Crystal, Space group, Method, DOS at the Fermi level [per eV per atom]
monoclinic Co3 Ru1 Sb8, "P2/m, monoclinic", DFT-r2SCAN, 0.20